formula, system, theory, remark, total electron-impact ionization cross section Q_ion(10 eV) [Å²], total electron-impact ionization cross section Q_ion(12 eV) [Å²], total electron-impact ionization cross section Q_ion(15 eV) [Å²], total electron-impact ionization cross section Q_ion(20 eV) [Å²], total electron-impact ionization cross section Q_ion(30 eV) [Å²], total electron-impact ionization cross section Q_ion(50 eV) [Å²]
gaseous CFI3, name: fluorotriiodomethane, binary-encounter-Bethe (BEB) theory on Hartree-Fock orbitals with an ωB97M-V threshold, not checked against measurements, 0.156, 1.63, 4.69, 8.81, 13.7, 16.9
gaseous Ge(SiH3)2, name: bis(silyl)germanium, binary-encounter-Bethe (BEB) theory on Hartree-Fock orbitals with an ωB97M-V threshold, not checked against measurements, 0.561, 1.63, 3.64, 6.99, 11.1, 13.2